With r2SCAN+rVV10, we obtain for the reaction O-H* + GeH4 → O-GeH3* + H2 on methyl-functionalized amorphous SiO₂ (model of SiOCH) with 2.8 Si-CH₃/nm² and 1.4 OH/nm² (1.45 nm² periodic slab model) (remark: one patch of a glass that a learned potential made; the slab may have a lower form) a H-H separation at the saddle point (bond formed in the reaction) of 0.95 Å, a dTS(Ge–O) of the bond formed in the reaction of 2.15 Å, an O–H separation at the saddle point for the bond that breaks of 1.28 Å, a Ge–H separation at the saddle point for the bond that breaks of 1.85 Å, a TS imaginary frequency (lower bound) of 1277 1/cm and a ΔZPE‡ relative to the separated reactants of -0.07 eV.

With r2SCAN+rVV10, we obtain for the reaction Si-H* + SiH4 → Si-SiH3* + H2 on Si₀.₅Ge₀.₅(100)-(2×1) with the dangling bond of each dimer atom saturated by one H (1.22 nm² periodic slab model) (remark: one random arrangement of the alloy; other bonds change too) a H-H separation at the saddle point (bond formed in the reaction) of 0.80 Å, a Si-Si separation at the saddle point (bond formed in the reaction) of 3.80 Å, a Si-H interatomic distance at the TS geometry (shorter of two bonds broken in the reaction) of 2.06 Å, a silicon–hydrogen distance in the transition state for the longer of the two such bonds broken in the reaction of 2.34 Å and a TS imaginary frequency (lower bound) of 330 1/cm.